[HSE] AlTa₂O₆ (space group Cmmm), spin-restricted: computed energy gap = 1.27 eV
[HSE] YAuS2 (space group P63/mmc): computed energy gap = 2.66 eV
[DD-RSH-CAM with spin-orbit coupling] MgHfN₂ (space group I4₁/amd): computed energy gap = 1.96 eV
[r²SCAN] BaBe₂Si₂O₇ (space group Pmn2₁): computed energy gap = 6.62 eV
[HSE] In₆MoO₁₂ (space group R3̄): computed energy gap = 3.74 eV
[HSE] Sr₂La₂Cr₃MoO₁₂ (space group C2/m): computed energy gap = 1.38 eV
[evGW0] K₄CdAs₂ (space group R3̄m): computed energy gap = 1.88 eV
[HSE] LaCu₃S₃ (space group R3̄): computed energy gap = 2.01 eV
[HSE] Dy₂Se₂S (space group Immm) (remark: 4f levels left out): computed energy gap = 1.75 eV
[HSE] Ca2Sb2O7 (space group Fd-3m): computed energy gap = 1.44 eV [expt.: Ca2Sb2O7 (Imma): band gap 3.6 eV (powder)]
[HSE] InSbTe₃ (space group R3m): computed energy gap = 0.65 eV
[HSE] MgBe₂P₂ (space group P3̄m1): computed energy gap = 1.29 eV